Computed values

With HSE06, we obtain for PtAu8 [I4/mmm] a volume of 17.3 Å³ per atom.
With vdW-DF2, we obtain for MnFeIr2Co2In2 [P-4m2] (ordering with P-4m2 symmetry, 100% of pairs unlike) a density of states within about 0.4 eV of the Fermi level of 0.540 states/eV per atom, a spin polarisation near the Fermi level of 14.08 % and a largest spin moment on one atom of 3.284 μB.
With PBEsol, we obtain for Tl2MnSnTe4 [I-42m] (-1% (001) biaxial strain) a largest spin moment on one atom of 3.973 μB, an energy relative to the unstrained cell of 1.037 meV/atom and a mean in-plane stress, positive in tension of -0.470 GPa.
Calculations on HgZn4SeTe4 [Cm] with r2SCAN yield a calculated smallest direct gap of 0.927 eV.